[r²SCAN] InAlBa2O5 in #42 (remark: doubtful: the cell and its end members may not have kept one structure): mixing energy relative to Ba2In2O5 and Ba2Al2O5 in the I-42m structure = -9.041 meV per atom